[optB88-vdW//rev-vdW-DF2] reaction TiCpCl3* + SiCl3* → TiCpCl2* + SiCl4* on Si-terminated C49-TiSi2(021) (axes a < c < b) (remark: the same calculation in rev-vdW-DF2 missed its lab check; an adsorbed state has a lower form, perhaps behind a barrier; a lower path, on which other bonds change too, may exist): activation energy relative to the separately adsorbed reactants = 1.48 eV